Simulation summary

4H-SiC (P63mc), interstitial Ru, 4H polytype, charge -1, spin 1/2, about C1 symmetry, nucleus: C with 3 Si at 1.76 to 1.95 Å and 1 Ru at 2.00 Å, 2.0 Å from the atom with the most spin by r2SCAN on HSE06 geometries (remark: in a test radical the isotropic part was over 25% off the all-electron value) => ¹³C Fermi contact term a 56.0 MHz, axial component b of the carbon-13 hyperfine tensor (A∥ = a + 2b) 28.8 MHz
cubic diamond (C), substitutional Ag dopant (Ag_C), charge -1, spin 1, about C3v symmetry, nucleus: C with 4 C at 1.52 to 1.55 Å, 3.93 Å from the atom with the most spin, mean of 6 alike by DD-PBE0 on HSE06 geometries => ¹³C Fermi contact term a 17.3 MHz, axial component b of the carbon-13 hyperfine tensor (A∥ = a + 2b) 1.89 MHz, site spin magnetisation (Voronoi-cell integration) 0.030 electrons